Computed values

Cd3MgSeTeS2 (space group Amm2, no. 38) by BEEF-vdW → hole mass (harmonic mean over directions) 0.369 m_e, highest zone-centre vibration of the computed cell 325.3 cm⁻¹, energy of mixing from MgCd3SeTe3 and MgCd3SeS3 in the Amm2 structure 27.31 meV/atom
Ca4H6BrCl (space group C2/m, no. 12) by r2SCAN → hole mass (harmonic mean over directions) 0.269 m_e, highest zone-centre vibration of the computed cell 1159 cm⁻¹, energy of mixing from Ca2H3Br and Ca2H3Cl in the P-3m1 structure 2.750 meV/atom
SnSrS2 (space group R-3m, no. 166) by GLLB-SC → hole mass (harmonic mean over directions) 0.443 m_e
chalcopyrite GaLiSe2 by rSCAN → hole mass (harmonic mean over directions) 0.485 m_e
Mg3BeSe2Te2 (space group Pmm2, no. 25) by r2SCAN+rVV10 (remark: doubtful) → hole mass (harmonic mean over directions) 0.685 m_e
CdPb3S3Se (space group R3m) by PBEsol → hole mass (harmonic mean over directions) 0.303 m_e, shear modulus (Hill average) 25.33 GPa, Young's modulus (Hill average) 67.06 GPa, elastic constant C11 92.06 GPa, elastic constant C12 49.10 GPa
V2AgCuO6 (space group R3, no. 146) by MGGAC (remark: doubtful) → hole mass (harmonic mean over directions) 3.554 m_e
SbGaO2S (space group P4mm, no. 99) by PBEsol → hole mass (harmonic mean over directions) 0.569 m_e, shear modulus (Hill average) 22.75 GPa, Young's modulus (Hill average) 63.70 GPa, elastic constant C11 185.8 GPa, elastic constant C12 124.8 GPa
Mg2Cd2S3Se (space group Pmm2, no. 25) by PBEsol (remark: doubtful) → hole mass (harmonic mean over directions) 0.472 m_e
ZrBa2Li2S5 (space group C2/m, no. 12) by LDA → hole mass (harmonic mean over directions) 0.640 m_e
Ga3BP4 (space group Amm2, no. 38) by LDA → hole mass (harmonic mean over directions) 0.222 m_e
Ga4PAsSb2 (space group I-4, no. 82) by PBEsol → hole mass (harmonic mean over directions) 0.079 m_e, shear modulus (Hill average) 38.58 GPa, Young's modulus (Hill average) 96.07 GPa, elastic constant C11 99.38 GPa, elastic constant C12 44.27 GPa
Ca4ClF3At4 (space group I-42m, no. 121) by rVV10 → hole mass (harmonic mean over directions) 0.756 m_e, shear modulus (Hill average) 13.23 GPa, Young's modulus (Hill average) 33.97 GPa, highest zone-centre vibration of the computed cell 308.4 cm⁻¹, Poisson's ratio (Hill average) 0.284
CsRbS2 (space group Imm2) by rMS-RPBEl (remark: doubtful) → hole mass (harmonic mean over directions) 3.237 m_e
Li2KF3 (space group I4/mmm, no. 139) by r2SCAN (remark: doubtful) → hole mass (harmonic mean over directions) 2.109 m_e
B3N2P (space group I-4m2, no. 119) by mBJ (remark: doubtful) → hole mass (harmonic mean over directions) 0.345 m_e
Cs2YSbTe4 (space group P2/m) by HLE17 → hole mass (harmonic mean over directions) 0.476 m_e
Rb2MnF5Br (space group I4mm) by PBEsol (remark: doubtful) → hole mass (harmonic mean over directions) 3.103 m_e
Sc2S2O6ClF (space group Pm) by r2SCAN (remark: doubtful) → hole mass (harmonic mean over directions) 3.259 m_e
LiKSeO4 (space group F-43m, no. 216) by PBEsol (remark: doubtful) → hole mass (harmonic mean over directions) 2.276 m_e
SrGeNb2O8 (space group C2/m, no. 12) by r2SCAN → hole mass (harmonic mean over directions) 1.557 m_e
BiAsTa2O8 (space group P-1) by WC → hole mass (harmonic mean over directions) 1.365 m_e
VYS4 (space group I41/a, no. 88) by HLE17 → hole mass (harmonic mean over directions) 1.427 m_e
GaAuS2 (space group P42/m, no. 84) by r2SCAN (remark: doubtful) → hole mass (harmonic mean over directions) 1.088 m_e